With HSE06, we obtain for CdGeIn2O5 in P3m1 a calculated energy gap of 1.0 eV.

With PET-OMat-S+D3(BJ) (machine-learned potential), we obtain for xenon (Xe) in P6_3/mmc (at 4.5 GPa) a volume of 40 Å^3/atom.

With PBEsol, we obtain for ordered SnS0.25Se0.25Te0.5 in Cmmm (at 4 GPa) a volume of 26 Å^3/atom.

With PBEsol, we obtain for Tl2HfCl4Br2 in C2/m a volume of 29 Å^3/atom.

Calculations on VClBr3 in Pmn2_1 with rev-vdW-DF2 yield an electronic density of states near the Fermi level (within about 0.2 eV) of 0.953 states/eV per atom, a spin polarization near the Fermi level of 100 % and a largest on-site spin moment of 1.001 μB.

With LDA, we obtain for AgCuBi in I4/mmm (-2.4% uniaxial strain along [100]) a volume of 19 Å^3/atom.

With PBEsol, we obtain for MgZrGa6 in C2/m (P4/mmm order) a volume of 17 Å^3/atom.

With AM05, we obtain for Sb4Ta2O11 in P-1 (under biaxial strain of +3% in the (001) plane) a calculated energy gap of 2.7 eV.